Calculated properties

tetragonal AsBaPRh2 (space group I4mm) by r²SCAN → C_abs/V of a small sphere in water (400–700 nm) 17 μm²/μm³, C_abs/V of a small sphere in water (700–1350 nm) 9.6 μm²/μm³
orthorhombic barium hydroxybromide (space group Pnma) by GW (G₀W₀@r²SCAN) → calculated bandgap energy 7.03 eV
cubic Be4O7Te (space group F-43m) by r²SCAN → elastic stiffness C11 319 GPa, elastic stiffness C12 142 GPa, elastic stiffness C44 152 GPa
hexagonal AlNiTm (space group P-62m) by r²SCAN → occupation n_5d per Tm atom 2.2, normalized first moment of the occupied Tm 5d projected density of states about E_F -2.34 eV, occupation n_3d per Ni atom 8.9, normalized first moment of the occupied Ni 3d projected density of states about E_F -2.00 eV, occupation n_3p per Al atom 2.3, normalized first moment of the occupied Al 3p projected density of states about E_F -2.80 eV
tetragonal ordered Cd0.5Zn0.5F2 (space group I41/a) by r²SCAN shifted to the HSE06 gap → absorption threshold for vertical transitions at α = 1 μm⁻¹ 6.06 eV, calculated absorption onset relative to the band gap 0.18 eV, absorption threshold for vertical transitions at α = 10 μm⁻¹ 6.77 eV, α_dir(589 nm) 0.00 per μm, ideal solar conversion efficiency of a 0.5 micron thick PV cell without phonon-assisted absorption 0.0 %
monoclinic Bi4ErPaSr2 (space group P2/m) by HSE06 (remark: 4f levels left out) → calculated bandgap energy 0.43 eV
monoclinic Ga2GeSe6 (space group C2/c) by r²SCAN+rVV10 shifted to the HSE06 gap → c-axis refractive index at 589 nm 2.56, refractive index at 589 nm for light polarized along b 2.74, RI (589 nm, ⊥ bc plane) 2.92
Dy(IO3)3·2H2O (space group P-1) by r²SCAN+rVV10 → shear modulus 20.9 GPa, Young's modulus (Y) 52.0 GPa, Poisson ratio (ν) 0.24, theoretical density 5.16 g/cm3, bulk modulus B 31.0 GPa, elastic anisotropy (universal index) 1.1